First-principles data

amorphous InGaZnO4 (cooled at 3 K/ps), O atom (bonded to 1 In and 3 Zn at 1.92 to 2.15 Å), defect-free, quenched sample 8
functional: r2SCAN with semicore states
remark: such values missed their lab check; a learned potential made the glass
¹⁷O C_Q: 1.03 MHz

the reaction Ru(cyclo[C(CHCH3)CHCHCHCH])(dmpd)* → Ru(dmpd)* + cyclo[C(CHCH3)CHCHCHCH]* on Ru(10-11), dmpd: 2,4-dimethylpentadienyl
functional: harmonic transition-state theory on optB88-vdW//rev-vdW-DF2
remark: the same calculation in rev-vdW-DF2 missed its lab check on barriers; the barrier may be too low, as DFT didn't follow the whole path; the saddle is mainly another motion than the bond's breaking
lg(k_rev/s⁻¹) at 300 °C, site-normalised, unit coverages: 1.0

Nb substituting for one Si atom in the top layer of the Co/Si-terminated CoSi(100) surface
functional: rev-vdW-DF2
remark: this method missed its lab check on pure metals; the clean slab may be magnetic
substitution energy of Nb for Si relative to bulk Nb and bulk Si: 1.01 eV

amorphous indium gallium zinc oxide with an atomic ratio of In:Ga:Zn = 1:2:1, In atom (bonded to 4 O and 1 H; to 5 O without the defect; 1.92 Å from the defect) at an O vacancy holding one H (charge +1; as H on metal; the missing O was bonded to 1 In, 2 Ga and 1 Zn; nearest metals Ga at 1.8 Å, Ga at 2.1 Å, In at 2.2 Å, Zn at 2.4 Å and Zn at 3.6 Å)
functional: DFT (r2SCAN)
remark: not checked against measurements; a learned potential made the glass; without the cell's charged background, about 0.2 eV higher per unit of positive charge; with the core hole its sign may differ
initial-state In 1s core-level binding energy shift relative to the In average in the defect-free film: 0.17 eV
In 1s binding energy shift without final-state effects, relative to the same atom in the absence of the defect: 0.56 eV